Simulation summary

formula	symmetry	case	method	remark	result
gallium vacancy near the interface of an Al2O3 layer on the Ga-terminated GaAs(001) surface	-	0.1 Å deep in GaAs, measured from interface 1 (upper cation-terminated (001) face of GaAs against Al2O3), 2 As + 3 O neighbours	HSE	one site in one model; includes a wider rearrangement of the stack; not converged with the cell's size; this method missed its lab check	thermodynamic charge transition level ε(-1/-3) referenced to the GaAs valence band maximum 0.72 eV; depth of the (-1/-3) level below the GaAs conduction band minimum 0.53 eV; trap energy ET − EV for the -1/-3 transition, with respect to the a-Al2O3 valence band 3.48 eV; EC − Et (-1/-3, a-Al2O3) 1.96 eV
non-crystalline Ga-Zn oxide of metal composition Ga:Zn = 1:1	-	O atom (bonded to 1 Ga and 3 Zn; to 1 Ga and 2 Zn without the defect; 2.71 Å from the defect) at interstitial H (charge +1; as a hydroxyl; nearest metals Ga at 2.3 Å, Zn at 2.4 Å, Zn at 2.5 Å, Ga at 2.7 Å and Ga at 2.8 Å)	LAK on r2SCAN geometries	such values missed their lab check; a learned potential made the glass	¹⁷O C_Q -3.54 MHz
3C-CSi	#216	complex of a B substitutional on Si and a B substitutional on Si, 3C polytype, charge -1, spin 1/2, about Cs symmetry, nucleus: Si with 4 C at 1.88 to 1.90 Å, 4.92 Å from the atom with the most spin, mean of 2 alike	PBEsol on HSE06 geometries	-	Voronoi atomic spin population ρ 0.011 electrons
hexagonal La2O3(0001) with 5.8 HBr nm⁻² adsorbed on the initially clean surface	-	1.20 nm² supercell	HSE06//r2SCAN+rVV10	a rebuilt layer, which a real surface needn't reach	valence band edge of the top half of the slab, referenced to the vacuum level -7.67 eV; E_LUMO − E_vac for the upper half of the slab -2.95 eV
reaction NiCp(NO)* → Ni(cyclo[CCHCHCHCH])(NO)* + H* on Ni-terminated δ-Ni2Si(100) (axes b < a < c) precovered with 13.4 Si per nm²	-	supercell area of 1.05 nm²	rev-vdW-DF2	this method missed its lab check on clean surfaces' barriers; an adsorbed state may be short-lived; the surface itself rearranges	transition-state energy relative to the adsorbed reactant 1.79 eV
non-crystalline In-Zn oxide of metal composition In:Zn = 2:1	-	O atom (bonded to 2 In and 2 Zn; 3.95 Å from the defect) at an O vacancy (charge 0; the missing O was bonded to 3 In and 1 Zn; nearest metals In at 1.2 Å, In at 2.2 Å, In at 2.4 Å, Zn at 2.6 Å and In at 3.6 Å)	HSE06 on r2SCAN geometries	such values missed their lab check; a learned potential made the glass; it may ionize in a larger cell	¹⁷O C_Q 3.47 MHz
one Br atom on free-standing pristine monolayer 1H-WSe2	-	-	transition-state theory on rev-vdW-DF2 on r2SCAN+rVV10 geometries	not checked against measurements; bonds of the sheet break open; new bonds form within the sheet; the atom probably desorbs more easily than it passes; rough, by a factor of ten or more; no tunnelling	log₁₀(k/s⁻¹) for through-sheet barrier crossing from the landing site at 25 °C -115.9; log₁₀(k/s⁻¹) for through-sheet barrier crossing from the landing site at 400 °C -45.0
periclase (MgO)	-	complex of a missing Mg atom and a N substitutional on O, charge +1, Cs symmetry, local vibrational mode: the only one, mainly a stretch of O-N	r²SCAN	its lab check passed, but had no case like this	ω_harm 1152 cm-1; harmonic vibrational frequency with the defect's ¹⁴N replaced by ¹⁵N 1131 cm-1; harmonic vibrational frequency with ¹⁸O substituted for ¹⁶O at an O site 1.32 Å from the defect N atom 1123 cm-1